Computed values

Compound, Space group, System, Functional, Remark, Result
Mn2InN, P6_3/mmc, -, PBEsol, not the ground state, crystal density 8.328 g/cm³; avg. NN distance rNN 2.161 Å; unit-cell edge length a 2.938 Å; unit cell dimension c 12.74 Å; avg. NN distance at the Mn site (3 neighbors) 1.948 Å
Zn3HfSe2Br6, P2_1/c, -, PBEsol, -, crystal density 5.131 g/cm³; avg. NN distance rNN 2.505 Å; unit-cell edge length a 6.952 Å; lattice parameter b 7.362 Å; unit cell dimension c 12.80 Å; lattice angle β of the conventional cell 91.07 °
Ru2RhNi2Co5, R-3m, -, r2SCAN, -, crystal density 9.732 g/cm³; avg. NN distance rNN 2.451 Å; unit-cell edge length a 4.109 Å; unit cell dimension c 25.11 Å; average first-shell bond length around the Co site 2.665 Å
AgHgInTe3, Cm, "57% unlike-species pairs, Cm ordering", r2SCAN, -, crystal density 6.426 g/cm³; avg. NN distance rNN 2.772 Å; unit-cell edge length a 7.987 Å; lattice parameter b 13.83 Å; unit cell dimension c 8.007 Å; lattice angle β of the conventional cell 109.6 °
La2ScGaO6, C2/m, -, HSE06, -, crystal density 6.506 g/cm³; avg. NN distance rNN 2.070 Å; unit-cell edge length a 9.689 Å; lattice parameter b 5.579 Å; unit cell dimension c 5.625 Å; lattice angle β of the conventional cell 124.9 °
Ga6IrTeSe, P-62m, -, r2SCAN, -, crystal density 7.490 g/cm³; avg. NN distance rNN 2.641 Å; unit-cell edge length a 6.996 Å; unit cell dimension c 8.547 Å
TiMo3, Immm, -, r2SCAN, -, crystal density 8.944 g/cm³; avg. NN distance rNN 2.686 Å; unit-cell edge length a 3.149 Å; lattice parameter b 4.456 Å; unit cell dimension c 17.77 Å; avg. NN distance at the Ti site (8 neighbors) 2.739 Å
Fr2KI3, P-3m1, "17% unlike-species pairs, P-3m1 ordering", HSE06, -, crystal density 4.225 g/cm³; avg. NN distance rNN 3.823 Å; unit-cell edge length a 5.413 Å; unit cell dimension c 26.82 Å
Co2NiAl3, P4/mmm, -, r2SCAN, -, crystal density 6.248 g/cm³; avg. NN distance rNN 2.451 Å; unit-cell edge length a 2.828 Å; unit cell dimension c 8.558 Å; avg. NN distance at the Co site (8 neighbors) 2.450 Å
Cu2MgGeTe4, I-4, -, r2SCAN, -, crystal density 5.359 g/cm³; avg. NN distance rNN 2.605 Å; unit-cell edge length a 6.101 Å; unit cell dimension c 12.23 Å; avg. NN distance at the Mg site (4 neighbors) 2.767 Å
RePd2Co, I4/mmm, -, PBEsol, -, crystal density 14.38 g/cm³; avg. NN distance rNN 2.597 Å; unit-cell edge length a 3.673 Å; unit cell dimension c 7.841 Å; avg. NN distance at the Re site (12 neighbors) 2.657 Å
Sb2InSe4Cl, C2/m, -, PBEsol, -, crystal density 5.771 g/cm³; avg. NN distance rNN 2.757 Å; unit-cell edge length a 12.84 Å; lattice parameter b 3.969 Å; unit cell dimension c 9.165 Å; lattice angle β of the conventional cell 119.0 °